Calculations on CaMgIn (Pnma, orthorhombic) with MS-B86bl yield a N(E) within ~0.4 eV of E$_{F}$ of 0.589 states/eV per atom.